Calculated properties

- Cu(111) under a methylated silica monolayer that faces it with 4 hydroxyl groups per Si8O12 cell, representing a low-k dielectric: r2SCAN+rVV10 (remark: an idealized interface) minimum Cu–H interatomic distance 2.43 Å, minimum Cu–O interatomic distance 2.27 Å, minimum Cu–Si interatomic distance 3.72 Å, work function including the monolayer's own dipole 3.41 eV, Bader charge of the monolayer per cell -0.17 e